Computed values

| Compound | Case | Functional | Remark | Result |
|---|---|---|---|---|
| 0.25 ML O(hcp)/Ru(0001)-(2×2) | C atom (in CH3; bonded to 3 H, and to Ru of the surface) of reacted ZnMe2 (split into CH3Zn (on Ru) and CH3 (on Ru)), areal coverage of 0.99 per square nanometer | RPBE ΔSCF on r2SCAN+rVV10 geometries | its lab check passed, but had no case like this; other products may be lower | C 1s core-level binding energy relative to E_F (calibrated against one experimental peak) 282.44 eV |
| hydroxylated monoclinic ZrO2(001), with 7.5 bridging OH per nm² | C atom (in C3H9Si; bonded to 3 H and Si; one of 3 alike) of the adsorbed product of the step O-H* + SiMe3(NMe2) → O-SiMe3* + HNMe2, coverage 0.93 per nm² | PBEsol ΔSCF on r2SCAN+rVV10 geometries | its lab check passed, but had no case like this; the product may have lower forms | C 1s core-level binding energy (CLBE, from the surface's pre-adsorption vacuum level, aligned to one measured peak) 288.93 eV |
| Ir(111) (clean surface) | C atom (bonded to 2 H, N and C) of intact adsorbed HNEtMe, areal coverage of 0.98 per square nanometer | RPBE ΔSCF on r2SCAN+rVV10 geometries | its lab check passed, but had no case like this | C 1s core-level binding energy relative to E_F (calibrated against one experimental peak) 285.52 eV |
| α-cristobalite SiO2(101) slab with single (Q3) silanols at a coverage of 4.9 nm⁻² | C atom (in C2H6OSSb; bonded to 2 H, O and C) of the adsorbed product of the step O-Sb(OEt)2* + H2S → O-Sb(OEt)(SH)* + EtOH (earlier: Sb(OEt)3 binds at O-H and loses OEt as EtOH), areal coverage of 0.61 per square nanometer | PBEsol ΔSCF on r2SCAN+rVV10 geometries | its lab check passed, but had no case like this; the product may have lower forms; less sure, as electrons probably drifted into a level that the hole pulls down | C 1s core-level binding energy (CLBE, from the surface's pre-adsorption vacuum level, aligned to one measured peak) 292.05 eV |
| fluorinated m-HfO2(-111) at a coverage of 18.3 F atoms nm⁻² | C atom (bonded to 3 H and Al; one of 2 alike) of intact adsorbed AlMe2(OiPr), areal coverage of 0.76 per square nanometer | HSE06 ΔSCF on r2SCAN+rVV10 geometries | its lab check passed, but had no case like this; the surface is metastable, as it has a lower form; a bond of the surface opens | C 1s core-level binding energy (CLBE, from the surface's pre-adsorption vacuum level, aligned to one measured peak) 289.54 eV |
| pristine hexagonal La2O3(0001) | C atom (in C2H5S; bonded to 2 H, C and S) of reacted EtSH (split into C2H5S (on La) and H (on O)), areal coverage of 0.83 per square nanometer | PBEsol ΔSCF on r2SCAN+rVV10 geometries | its lab check passed, but had no case like this; other products may be lower; a little less sure, as it converged slowly | C 1s core-level binding energy (CLBE, from the surface's pre-adsorption vacuum level, aligned to one measured peak) 289.53 eV |
| pristine InAs(110) | C atom (in C2H6In; bonded to 3 H and In; one of 2 alike) of the adsorbed product of the step InMe3 → InMe2* + Me*, areal coverage of 0.64 per square nanometer | HSE06 ΔSCF on r2SCAN+rVV10 geometries | its lab check passed, but had no case like this; the product may have lower forms | C 1s core-level binding energy (CLBE, from the surface's pre-adsorption vacuum level, aligned to one measured peak) 288.52 eV |
| pristine anatase TiO2(101) | C atom (bonded to H and 3 F) of intact adsorbed CHF3, areal coverage of 0.86 per square nanometer | HSE06 ΔSCF on r2SCAN+rVV10 geometries | its lab check passed, but had no case like this | C 1s core-level binding energy (CLBE, from the surface's pre-adsorption vacuum level, aligned to one measured peak) 298.03 eV |
| bare Si(111), with adatoms and rest atoms (2×2) | C atom (bonded to 2 C and N) of intact adsorbed aniline, areal coverage of 0.65 per square nanometer | r2SCAN ΔSCF on r2SCAN+rVV10 geometries | the real surface's full reconstruction is left out | C 1s core-level binding energy (CLBE, from the surface's pre-adsorption vacuum level, aligned to one measured peak) 290.10 eV |
| adsorbate-free β-Si3N4(0001) | C atom (in C12H9Co2O6; bonded to C and 2 Co, and to Si of the surface) of reacted dicobalt hexacarbonyl tert-butylacetylene (split into C12H9Co2O6 (on N and Si) and H (on N)), areal coverage of 0.67 per square nanometer | PBEsol ΔSCF on r2SCAN+rVV10 geometries | its lab check passed, but had no case like this; the surface is metastable, as it has a lower form; other products may be lower | C 1s core-level binding energy (CLBE, from the surface's pre-adsorption vacuum level, aligned to one measured peak) 289.13 eV |
| pristine RuAl(110) | C atom (bonded to H and 2 C, and to Ru of the surface) of intact adsorbed (2,4-dimethylpentadienyl)(ethylcyclopentadienyl)ruthenium, areal coverage of 1.00 per square nanometer | RPBE ΔSCF on r2SCAN+rVV10 geometries | its lab check passed, but had no case like this; partly dissociated, with a bond stretched by over 18% | C 1s core-level binding energy relative to E_F (calibrated against one experimental peak) 284.15 eV |
| amorphous InGaZnO4 with 6.9 OH groups/nm² | C atom (in C12H33HfN4; bonded to 3 H and C; one of 4 alike) of reacted Hf(NEtMe)4 (turned into C12H33HfN4 (with H from the slab, on Ga and O)), areal coverage of 0.43 per square nanometer | HSE06 ΔSCF on r2SCAN+rVV10 geometries | its lab check passed, but had no case like this; one small patch, and a learned potential made the glass; the surface is metastable, as it has a lower form; other products may be lower | C 1s core-level binding energy (CLBE, from the surface's pre-adsorption vacuum level, aligned to one measured peak) 289.71 eV |
| p(2×1)-O/W(110) (0.5 ML, threefold hollow) | C atom (in C2H6N; bonded to 3 H and N; one of 2 alike) of the adsorbed product of the step Ti(NMe2)4 → Ti(NMe2)3* + NMe2*, areal coverage of 0.88 per square nanometer | RPBE ΔSCF on r2SCAN+rVV10 geometries | its lab check passed, but had no case like this; the product may have lower forms | C 1s core-level binding energy relative to E_F (calibrated against one experimental peak) 285.28 eV |
| Mo(110) (clean surface) | C atom (bonded to 3 H and C; one of 2 alike) of intact adsorbed HNEt2, areal coverage of 0.89 per square nanometer | r2SCAN ΔSCF on r2SCAN+rVV10 geometries | its lab check passed, but had no case like this | C 1s core-level binding energy relative to E_F (calibrated against one experimental peak) 285.06 eV |
| bare Pd(111) | C atom (bonded to N and 2 C, and to Pd of the surface) of intact adsorbed aniline, coverage 0.95 per nm² | PBEsol ΔSCF on r2SCAN+rVV10 geometries | its lab check passed, but had no case like this | C 1s core-level binding energy relative to E_F (calibrated against one experimental peak) 285.61 eV |
| hydroxylated wurtzite-phase ZnO(10-10) carrying 3.0 terminal and 3.0 bridging OH with 3.0 co-adsorbed H2O per nm² | C atom (in C2H5S; bonded to 2 H, C and S) of reacted EtSH (split into C2H5S (on Zn) and H2O (with OH from the slab, with no bond to the surface)), areal coverage of 0.75 per square nanometer | r2SCAN ΔSCF on r2SCAN+rVV10 geometries | its lab check passed, but had no case like this; other products may be lower | C 1s core-level binding energy (CLBE, from the surface's pre-adsorption vacuum level, aligned to one measured peak) 289.71 eV |
| bare a-Al2O3 | C atom (in C3H9Si; bonded to 3 H and Si; one of 3 alike) of reacted SiMe3Cl (split into C3H9Si (on O) and Cl (on Al)), areal coverage of 0.90 per square nanometer | HSE06 ΔSCF on r2SCAN+rVV10 geometries | its lab check passed, but had no case like this; one small patch, and a learned potential made the glass; other products may be lower | C 1s core-level binding energy (CLBE, from the surface's pre-adsorption vacuum level, aligned to one measured peak) 289.67 eV |
| clean cubic TaN(100) in a distorted geometry | C atom (bonded to H and 2 C, and to Ta of the surface; one of 2 alike) of intact adsorbed thiophene, areal coverage of 0.65 per square nanometer | RPBE ΔSCF on r2SCAN+rVV10 geometries | its lab check passed, but had no case like this; the thin slab distorts; the surface is metastable, as it has a lower form; the slab is probably too thin, so it may be 0.4 eV off | C 1s core-level binding energy relative to E_F (calibrated against one experimental peak) 284.73 eV |
| pristine GaAs(110) | C atom (bonded to 2 F and C, and to Ga of the surface) of intact adsorbed hexafluorobutadiene, areal coverage of 0.74 per square nanometer | PBEsol ΔSCF on r2SCAN+rVV10 geometries | its lab check passed, but had no case like this | C 1s core-level binding energy (CLBE, from the surface's pre-adsorption vacuum level, aligned to one measured peak) 293.04 eV |
| bare Cu(111) | C atom (bonded to 2 H, C and In) of intact adsorbed (3-dimethylaminopropyl)dimethylindium, coverage 1.14 per nm² | r2SCAN ΔSCF on r2SCAN+rVV10 geometries | its lab check passed, but had no case like this; partly dissociated, with a bond stretched by over 18%; at best metastable, as a reacted form is lower | C 1s core-level binding energy relative to E_F (calibrated against one experimental peak) 282.95 eV |
| Ni(111) (clean surface) | C atom (in CO; bonded to O, and to 3 Ni of the surface) of the adsorbed product of the step CoCp(CO)2 → Co(C5H5)(CO)* + CO*, areal coverage of 1.20 per square nanometer | RPBE ΔSCF on r2SCAN+rVV10 geometries | its lab check passed, but had no case like this; the product may have lower forms | C 1s core-level binding energy relative to E_F (calibrated against one experimental peak) 285.23 eV |
| bare diamond(100), with symmetric dimers (2×1) | surface C atom (bonded to 3 C, and to Hf of the adsorbate; 0.1 Å above the adsorbate-free surface's top heavy atom) beside reacted Hf(NMe2)4 (split into C8H23HfN4 (on C) and H (on C)), coverage 0.99 per nm² | HSE06 ΔSCF on r2SCAN+rVV10 geometries | its lab check passed, but had no case like this; other products may be lower | C 1s core-level binding energy (CLBE, from the surface's pre-adsorption vacuum level, aligned to one measured peak) 288.92 eV; C 1s CLS relative to the substrate component -2.07 eV |
| Co(0001) (clean surface) | C atom (bonded to H and 2 C, and to Co of the surface; one of 2 alike) of intact adsorbed Mo(C6H6)2, areal coverage of 1.19 per square nanometer | PBEsol ΔSCF on r2SCAN+rVV10 geometries | its lab check passed, but had no case like this; partly dissociated, with a bond stretched by over 18% | C 1s core-level binding energy relative to E_F (calibrated against one experimental peak) 283.91 eV |
| Al(111) (clean surface) | C atom (in C5H7CuO2; bonded to O and 2 C; one of 2 alike) of the adsorbed product of the step Cu(acac)2 → Cu(acac)* + acac*, areal coverage of 0.91 per square nanometer | PBEsol ΔSCF on r2SCAN+rVV10 geometries | its lab check passed, but had no case like this; the product may have lower forms; a charge-transfer final state, so the main line may lie higher | C 1s core-level binding energy relative to E_F (calibrated against one experimental peak) 286.02 eV |
| pristine TiN(100) | C atom (in C6H14N; bonded to H, N and 2 C; one of 2 alike) of the adsorbed product of the step SiH3(NiPr2) → SiH3* + NiPr2*, areal coverage of 0.86 per square nanometer | PBEsol ΔSCF on r2SCAN+rVV10 geometries | its lab check passed, but had no case like this; the product may have lower forms; the hole is probably overscreened in this small cell | C 1s core-level binding energy relative to E_F (calibrated against one experimental peak) 286.30 eV |
| bare GaN(10-10) | C atom (bonded to H, 2 C and Pt) of intact adsorbed Pt(MeCp)Me3, coverage 1.01 per nm² | HSE06 ΔSCF on r2SCAN+rVV10 geometries | its lab check passed, but had no case like this; partly dissociated, with a bond stretched by over 18%; at best metastable, as a reacted form is lower | C 1s core-level binding energy (CLBE, from the surface's pre-adsorption vacuum level, aligned to one measured peak) 289.14 eV |
| (2×1)-reconstructed Si0.5Ge0.5(100) with each dimer atom capped by a single Cl | C atom (in CH3In; bonded to 3 H and In) of reacted InMe3 (split into CH3ClIn (with Cl from the slab, on Si) and C2H6 (with no bond to the surface)), areal coverage of 0.82 per square nanometer | PBEsol ΔSCF on r2SCAN+rVV10 geometries | its lab check passed, but had no case like this; one random arrangement of the alloy; other products may be lower | C 1s core-level binding energy (CLBE, from the surface's pre-adsorption vacuum level, aligned to one measured peak) 288.85 eV |